Calculated properties

| crystal | space group | method | result |
|---|---|---|---|
| CuPd2Ca4 | Cm, #8 | r²SCAN | mean net atomic charge of Ca from Bader analysis 1.27 e; mean net atomic charge of Pd from Bader analysis -1.80 e; mean net atomic charge of Cu from Bader analysis -1.46 e |
| AlPSeS3 | P1, #1 | r²SCAN | E above hull 20 meV atom⁻¹; cohesive energy per atom 3.69 eV per atom; calculated density 2.71 g/cc |
| Sc3Mg3Pd2Pt | P-62m | r²SCAN | spectral reflectance R(λ) at 450 nm 45 %; spectral reflectance R(λ) at 550 nm 55 %; spectral reflectance R(λ) at 633 nm 62 %; spectral reflectance R(λ) at 650 nm 62 % |
| PaSc2Na3Te6 | C2/m, #12 | HSE | calculated band-gap energy 0.00 eV |